{"formula": "V5Ge3", "sg": "No. 140", "xc": "DFT-r2SCAN", "shear modulus μ [GPa]": 113, "Young modulus [GPa]": 269}
{"formula": "FeB-type hafnium monosilicide", "case": "dilute In solute", "xc": "DFT-r2SCAN", "solution enthalpy ΔH_sol of indium [eV]": 1.11, "enthalpy of solution of In at saturation [eV]": 1.15, "V(cell with one In solute) − V(pristine cell) [Å^3]": 10.8}
{"formula": "La3Mg4In4", "sg": "Immm", "case": "(121) surface", "xc": "BEEF-vdW, on RPBE's structures", "adsorption energy ΔE_Cl calculated with the BEEF-vdW functional [eV]": -2.51}
{"formula": "NaSn3P3", "sg": "No. 26", "xc": "DFT-r2SCAN", "volume per atom [Å^3/atom]": 26.9}
{"formula": "rhombohedral copper(I) ferrite", "case": "ion: Cu, by: vacancy, directions: 1", "xc": "a search for hops corrected in HSE06 (with a learned potential, which alone relaxed some or all structures)", "HSE06 hybrid-functional diffusion barrier of copper vacancies along the easiest route [eV]": 0.84}
{"formula": "Sc5Ni2Bi", "sg": "I4/mcm", "xc": "DFT-r2SCAN", "formation enthalpy [eV/atom]": -0.48}
{"formula": "SmCuS2", "sg": "No. 14", "case": "V_Cu⁰ defect, Cu-rich growth conditions", "xc": "DFT-r2SCAN", "ΔEf [eV]": 0.48}
{"formula": "Cu4TiS4", "sg": "No. 121", "xc": "r²SCAN+rVV10", "volumetric mass density [g/cm3]": 4.68, "decomposition energy ΔEd (compound minus competing phases) [meV atom⁻¹]": -39, "E_coh [eV/atom]": 4.47}
{"formula": "Hf3Cu4Si4", "sg": "No. 71", "xc": "DFT-r2SCAN", "volume per atom [Å^3/atom]": 14.5}
{"formula": "Ba3CaGe2", "sg": "Ibam", "xc": "r²SCAN+rVV10", "shear modulus μ [GPa]": 14, "Young modulus [GPa]": 34}
{"formula": "Ti2Be2Ga", "sg": "No. 127", "xc": "DFT-r2SCAN", "volumetric mass density [g/cm3]": 4.73, "decomposition energy ΔEd (compound minus competing phases) [meV atom⁻¹]": 13, "E_coh [eV/atom]": 4.32, "DOS(EF) [per eV per atom]": 0.41}
{"formula": "ZnIn2SnSb4", "sg": "No. 121", "xc": "DFT-HSE06", "theoretical smallest direct gap [eV]": 0.41, "theoretical band gap in the presence of spin-orbit coupling [eV]": 0.15}
{"formula": "CdSnAsP", "sg": "No. 9", "xc": "DFT-HSE06", "theoretical smallest direct gap [eV]": 0.73}
{"formula": "GaAl2N3", "sg": "Cmc21", "case": "(010) surface", "xc": "DFT-r2SCAN", "surface energy [J/m²]": 2.23}
{"formula": "TiNbSn", "sg": "No. 63", "case": "NSP calculation", "xc": "DFT-r2SCAN", "theoretical E_gap [eV]": 0.00}
{"formula": "Ta6CN2(21-31)", "sg": "No. 162", "xc": "DFT-r2SCAN", "surface energy [J/m²]": 3.00}
{"formula": "Zr4N5", "sg": "No. 12", "case": "S_i defect", "xc": "DFT-r2SCAN", "binding energy of a single interstitial S atom [eV]": -1.64, "ΔV_rel(S_i) [Å^3]": 8.7, "ΔM_tot of the cell on adding one S atom [μ_B]": 0.00}
{"formula": "Ca(N3)2", "sg": "Fddd", "xc": "DFT-HSE06", "formation enthalpy [eV/atom]": -0.06, "measured": "formation enthalpy = 3.5 kcal/mol, or 0.0217 eV/atom (298 K)"}
{"formula": "Ce2NiRh3(20-25)", "sg": "No. 166", "xc": "DFT-r2SCAN", "surface energy [J/m²]": 1.46}
{"formula": "Fe5Ge2", "sg": "No. 12", "xc": "DFT-r2SCAN", "shear modulus μ [GPa]": 55, "Young modulus [GPa]": 147}
{"formula": "ordered Hg0.125Zn0.875HfF6", "sg": "No. 148", "xc": "PBE0", "volume per atom [Å^3/atom]": 16.2}
{"formula": "YAl31Sb16P16", "sg": "C2", "case": "(11-1) surface", "xc": "DFT-r2SCAN", "surface energy [J/m²]": 0.77}
{"formula": "YMg2Rh3", "sg": "No. 164", "xc": "DFT-r2SCAN", "formation enthalpy [eV/atom]": -0.63}
{"formula": "Ga3O3N", "sg": "No. 44", "xc": "DFT-HSE06", "theoretical smallest direct gap [eV]": 2.38, "theoretical band gap in the presence of spin-orbit coupling [eV]": 2.38}
{"formula": "Cu5As2(110)", "sg": "No. 72", "xc": "DFT-r2SCAN", "remark": "on (110), O next to Cu, H to As", "r2SCAN activation energy for dissociation of adsorbed H2O [eV]": 1.22, "Ea(H2O(g) dissociative adsorption, r2SCAN) [eV]": 0.65, "r2SCAN dissociative adsorption energy of H2O (adjacent fragments) [eV]": 0.45, "ETS(H2O dissociation, r²SCAN) [eV]": 0.653}
{"formula": "Nb2Sn", "sg": "No. 139", "xc": "DFT-r2SCAN", "volume per atom [Å^3/atom]": 19.1}
{"formula": "CaBi2O6", "sg": "No. 162", "case": "Ga_i defect", "xc": "a hydrogen-like model (on r²SCAN's band mass)", "remark": "a hydrogen-like estimate", "donor level below the CBM [eV]": 0.04}
{"formula": "Sc6Se2S3", "sg": "No. 12", "xc": "DFT-PBEsol", "compression modulus [GPa]": 88}
{"formula": "Ag2CdSiTe4", "sg": "I-4", "case": "neutral Si vacancy", "xc": "r²SCAN+rVV10", "change in net spin moment caused by a single vacancy [μ_B]": 0.00}
{"formula": "PrLuO3 perovskite", "xc": "DFT-HSE06", "remark": "without spin-orbit coupling", "HSE06 conduction-band complexity factor": 0.9, "HSE06 electron effective mass along the lightest direction [m_0]": 0.61, "HSE06 electron effective mass along the heaviest direction [m_0]": 0.82, "minimum same-k energy spacing from the lowest conduction band to the next near the conduction band minimum in HSE06 [eV]": 0.00, "assured Nv*K* for electrons (HSE06)": 0.9, "assured electron density-of-states effective mass (HSE06) [m_0]": 0.56}
{"formula": "silver(I) disulfate", "sg": "No. 2", "xc": "r²SCAN+rVV10", "net spin moment [μB per atom]": 0.00}
{"formula": "CuCrTeO6", "sg": "P42nm", "case": "(210) surface", "xc": "r²SCAN+U", "surface energy [J/m²]": 0.93}